Within transition-state theory with Eckart tunneling on PBE0-D3(BJ)//ωB97X-D3(BJ), the gas-phase oxidative addition Ir(acac)(cod) + CH4 → IrH(acac)(CH3)(cod) (acac: acetylacetonate, cod: 1,5-cyclooctadiene) (remark: the same calculation in ωB97M-V missed its lab check on rates; may be far slower at low pressure) is found to have a log10 of the high-pressure-limit rate constant (cm³ molecule⁻¹ s⁻¹) at 100 °C of -30.7, a log10 of the high-pressure-limit rate constant (cm³ molecule⁻¹ s⁻¹) at 200 °C of -27.0, a log10 of the high-pressure-limit rate constant (cm³ molecule⁻¹ s⁻¹) at 300 °C of -24.5 and a log10 of the high-pressure-limit rate constant (cm³ molecule⁻¹ s⁻¹) at 400 °C of -22.7.
Within transition-state theory with Eckart tunneling on ωB97M-V//ωB97X-D3(BJ), the vapor-phase conversion of Rh(CH2CHCH2)(CO)2 into RhH(CH2CHCH2)F(CO)2 via HF oxidative addition (remark: this method missed its lab check on rates; may be far slower at low pressure) is found to have a log10 of the high-pressure-limit rate constant (cm³ molecule⁻¹ s⁻¹) at 100 °C of -34.5, a log10 of the high-pressure-limit rate constant (cm³ molecule⁻¹ s⁻¹) at 200 °C of -29.9, a log10 of the high-pressure-limit rate constant (cm³ molecule⁻¹ s⁻¹) at 300 °C of -26.9 and a log10 of the high-pressure-limit rate constant (cm³ molecule⁻¹ s⁻¹) at 400 °C of -24.8.
Within transition-state theory with Eckart tunneling on PBE0-D3(BJ)//ωB97X-D3(BJ), the gas-phase silylation reaction SiH2I2 + SiHCl3 → SiHI2SiCl3 + H2 (remark: not checked against measurements) is found to have a log10 of the high-pressure-limit rate constant (cm³ molecule⁻¹ s⁻¹) at 100 °C of -48.0, a log10 of the high-pressure-limit rate constant (cm³ molecule⁻¹ s⁻¹) at 200 °C of -41.1, a log10 of the high-pressure-limit rate constant (cm³ molecule⁻¹ s⁻¹) at 300 °C of -36.5 and a log10 of the high-pressure-limit rate constant (cm³ molecule⁻¹ s⁻¹) at 400 °C of -33.2.
Within transition-state theory with Eckart tunneling on PW6B95-D3(BJ)//ωB97X-D3(BJ), the gas-phase oxidative addition MoHCp(CO)2 + H2 → MoH3Cp(CO)2 (remark: the same calculation in ωB97M-V missed its lab check on rates; in ωB97M-V at 300 °C it's limited by collisions, so only an upper bound; overstated, as the saddle lies below the reactants; may be far slower at low pressure) is found to have a log10 of the high-pressure-limit rate constant (cm³ molecule⁻¹ s⁻¹) at 100 °C of -8.8, a log10 of the high-pressure-limit rate constant (cm³ molecule⁻¹ s⁻¹) at 200 °C of -8.8, a log10 of the high-pressure-limit rate constant (cm³ molecule⁻¹ s⁻¹) at 300 °C of -8.7 and a log10 of the high-pressure-limit rate constant (cm³ molecule⁻¹ s⁻¹) at 400 °C of -8.7.